Simulation summary

substitutional C at the O site with added H near the interface between amorphous Al2O3 and bixbyite In2O3(001), 0.4 Å into the amorphous Al2O3 from interface 1 by DFT-HSE06 (remark: one site in one model; a metastable level; this method missed its lab check) -> +1/0 transition level above the VBM of bixbyite In2O3 2.26 eV, 0/-1 transition level above the VBM of bixbyite In2O3 2.19 eV